RPBE-D3//r2SCAN+rVV10 gives Si(OH)(OtBu)3 adsorbed on α-cristobalite SiO2(101) with 4.9 single silanols per nm² (intact molecule, surface coverage 0.61 nm^-2) (remark: the same calculation in r2SCAN+rVV10 missed its lab check) a ΔE_ads (negative means binding) of -1.34 eV.